{"compound": "Ba2 Cu3 Li1 O6(001) slab", "space_group": "No. 69", "system": "terminated by 2 O, with Li beneath, from the bulk band edges", "method": "DFT-HSE06", "remark": "The ionisation energy lies outside the usual range, so it may be wrong", "electron affinity [eV]": 4.23}
{"compound": "C1 F1 N2 Y1", "space_group": "No. 11", "system": "nitrogen-on-fluorine antisite defect", "method": "DFT-HSE06", "E(+1/+2) - E_VBM [eV]": 0.07, "E_CBM - E(+1/+2) [eV]": 4.49, "E(0/+1) - E_VBM [eV]": 1.43, "E_CBM - E(0/+1) [eV]": 3.13, "E(-1/0) - E_VBM [eV]": 2.60, "E_CBM - E(-1/0) [eV]": 1.96}
{"compound": "Mg2HgS3", "space_group": "Fdd2", "system": "Li on Hg's site", "method": "DFT-HSE06", "E(-1/+1) - E_VBM [eV]": 0.75, "E_CBM - E(-1/+1) [eV]": 1.99}
{"compound": "Ag1 Bi1 Fe2 O8", "space_group": "No. 1", "method": "DFT-r2SCAN", "average volume per atom [Å³/atom]": 12.7}
{"compound": "Si (silicon)", "system": "complex formed by substitutional arsenic and a vacancy", "method": "DFT-r2SCAN", "E(0/+1) - E_VBM [eV]": 0.06, "E(-1/0) - E_VBM [eV]": 0.57}
{"compound": "KCu4AsS4", "space_group": "P21", "system": "As on Cu's site, site 2a at 0.42 0.12 0.87", "method": "DFT-HSE06", "E(-2/-1) - E_VBM [eV]": 1.55, "E_CBM - E(-2/-1) [eV]": 0.70}
{"compound": "BiMoO4", "space_group": "Cmcm", "method": "r²SCAN+U", "Mo spin moment magnitude (with SOC) [μB]": 0.64, "total spin magnetic moment with spin-orbit coupling [μB per formula unit]": 0.99}
{"compound": "Mg3Ru2", "space_group": "P4132", "system": "(111) surface, ending in 3 Mg over 3 Mg and 3 Mg", "method": "DFT-r2SCAN", "vacuum work function [eV]": 3.46}
{"compound": "Cd3 Mg1 Te4(110) slab", "space_group": "No. 121", "system": "Cd2Te2-terminated, with MgCdTe2 beneath, from the bulk band edges", "method": "r²SCAN+rVV10", "electron affinity [eV]": 4.11}
{"compound": "ScRh3Si7", "space_group": "R-3c", "system": "(0001) surface, ending in half a plane of Sc over 3 Si", "method": "DFT-r2SCAN", "azimuthally averaged tensile surface stress [N/m]": 2.1}
{"compound": "Cu2CdGeTe2Se2", "space_group": "No. 121", "system": "chemically disordered alloy", "method": "DFT-HSE06", "bandgap to the lowest conduction state at the zone-edge wave vector (0.5, 0.5, 0) [eV]": 0.95}
{"compound": "V2O3", "space_group": "Iba2", "system": "(011) surface, ending in O over VO, O and 2 V, from the bulk band edges", "method": "r²SCAN+U", "ionisation energy [eV]": 4.26}